The reaction N-H* + MoO2Cl2 → N-MoO2Cl* + HCl (first ligand exchange) on aminated monoclinic HfO2(001), with 3.8 bridging NH2 and 3.8 bridging OH per nm² (lateral cell area of 1.06 nm²) was studied in transition-state theory on RPBE//r2SCAN+rVV10 (remark: r2SCAN+rVV10 missed its lab check on barriers; a higher saddle may lie on the way; a lower path may exist; the products lie above the transition state), where its log10(rate/s⁻¹) per free site from the gas at 1 Torr, 300 °C equals -9.4 and its log10(rate/s⁻¹) per free site from the gas at 1 Torr, 400 °C equals -7.8.
Within PBEsol + Boltzmann transport, Al-terminated CsCl-type NiAl(100) with one adsorbed Al atom per cell (A = 131 Å² per surface cell) (remark: the same calculation in r2SCAN missed its lab check on pure metals) is found to have a surface diffuseness 1 − p (0 = fully specular) of 0.251, a resistivity increase due to surface scattering times film thickness, per surface, for thick films of 2.88 μΩ cm nm, an effective diffuse-scattering area per defect of 30.0 Å² and a defect-induced increase in the resistivity-thickness product, scaled to a defect density of 1 nm⁻² of 3.43 μΩ cm nm.